First-principles data

According to optB88-vdW, AuIn2 (space group P4/mmm, no. 123) (remark: doubtful) has an average electron speed at the Fermi level of 9.908 10⁵ m/s.
At the r2SCAN-L level, PdAg (space group Pmmn, no. 59) (remark: doubtful) shows an average electron speed at the Fermi level of 3.900 10⁵ m/s.
According to r2SCAN-L, tungsten monocarbide (WC) (space group Fm-3m, no. 225) (constrained to the TiC lattice) (remark: doubtful) has an average electron speed at the Fermi level of 7.387 10⁵ m/s.
According to DFT (LDA), LaCuTe (space group P-6m2, no. 187) (remark: doubtful) has an average electron speed at the Fermi level of 3.442 10⁵ m/s.
At the DFT-r2SCAN level, AgIn2 (space group P4/mmm, no. 123) (remark: doubtful) shows an average electron speed at the Fermi level of 11.48 10⁵ m/s.
At the r2SCAN+SOC level, LuCoC2 (space group Amm2, no. 38) (shear strain of +2.25% between the [001] and [010] directions) (remark: doubtful) shows an average electron speed at the Fermi level of 2.525 10⁵ m/s.
At the DFT-PBEsol level, ZrNb2Al (space group P4/mmm, no. 123) (remark: doubtful) shows an average electron speed at the Fermi level of 3.408 10⁵ m/s.
At the WC level, RhIn2 (space group Fm-3m, no. 225) shows an average electron speed at the Fermi level of 8.327 10⁵ m/s and an E − E(I4/mcm) of 50.34 meV per atom.